Simulation summary

| compound | case | theory | remark | Ga 2p3/2 binding energy (referenced to the vacuum level of the adsorbate-free surface, calibrated to one measured line) [eV] |
|---|---|---|---|---|
| clean β-Ga2O3(010) surface | surface Ga atom (bonded to 3 O, and to O of the adsorbate; 0.1 Å above the adsorbate-free surface's top heavy atom) beside intact adsorbed hexafluoroacetylacetone (enol), surface concentration Γ = 0.73 nm⁻² | HSE06 ΔSCF on r2SCAN+rVV10 geometries | its lab check passed, but had no case like this; the surface is metastable, as it has a lower form; its calibration, in a metal, may not carry over; at best metastable, as a reacted form is lower; a bond of the surface opens | 1123.68 |